Simulation summary

amorphous InGaZnO4 of low density (4.75 g/cm³), Zn atom (bonded to 4 O at 1.92 to 2.07 Å), defect-free, quenched sample 8; r2SCAN with semicore states (remark: such values missed their lab check; a learned potential made the glass); ⁶⁷Zn quadrupole coupling C_Q (eQV_zz/h) 24.5 MHz